First-principles data

gaseous Ru(CO)3(PH3) (name: tricarbonyl(phosphine)ruthenium) was studied in ωB97X-D3(BJ), where its ∠(C–Ru–P)_max equals 176 degrees.